Simulation summary

gaseous NbF5, name: niobium pentafluoride by ωB97M-V without VV10//ωB97X-D3(BJ) => permanent electric dipole moment 0.01 D
isolated neutral Ar–Sc atom pair, lowest-energy state found, μ > 0 for Sc(δ+) polarity by scalar-relativistic r2SCAN => electric dipole moment at an internuclear distance of 1.1 Å -0.01 D, electric dipole moment at an internuclear distance of 1.2 Å 0.36 D, electric dipole moment at an internuclear distance of 1.3 Å 0.57 D, electric dipole moment at an internuclear distance of 1.4 Å 0.39 D, electric dipole moment at an internuclear distance of 1.5 Å -0.02 D, electric dipole moment at an internuclear distance of 1.6 Å -0.57 D
gaseous THF, name: tetrahydrofuran by ωB97M-V without VV10//ωB97X-D3(BJ) => permanent electric dipole moment 1.82 D, isotropic static electronic polarizability 7.80 Å3
isolated neutral Se–Br atom pair, lowest-energy state found, μ > 0 for Br(δ+) polarity by scalar-relativistic r2SCAN => electric dipole moment at an internuclear distance of 2.2 Å 0.03 D
gaseous Ru(PhEt)(chd), name: (1,3-cyclohexadiene)(ethylbenzene)ruthenium by ωB97M-V without VV10//ωB97X-D3(BJ) => permanent electric dipole moment 2.25 D
gaseous Ni(PMe3), name: (trimethylphosphine)nickel by ωB97M-V without VV10//ωB97X-D3(BJ) (remark: a ground state's spin is unsure) => permanent electric dipole moment 1.13 D
gaseous Ti(NHtBu)(NMe2)3 by PBE0-D3(BJ) => total dipole moment 0.35 D, HOMO level -5.78 eV, calculated E<sub>gap</sub> (HOMO-LUMO) 5.41 eV, zero-point correction 1004.3 kJ/mol, S°(298 K) 652 J/(mol K), harmonic IR peak position of the most intense band 2963 cm⁻¹
an isolated pair of neutral B and Pt atoms, lowest electronic state found, positive if the Pt end is positive by scalar-relativistic r2SCAN => electric dipole moment at an internuclear distance of 0.2 Å 0.35 D, electric dipole moment at an internuclear distance of 0.25 Å 0.23 D, electric dipole moment at an internuclear distance of 0.3 Å -2.02 D, electric dipole moment at an internuclear distance of 0.35 Å -2.15 D, electric dipole moment at an internuclear distance of 0.4 Å -1.97 D, electric dipole moment at an internuclear distance of 0.45 Å -1.81 D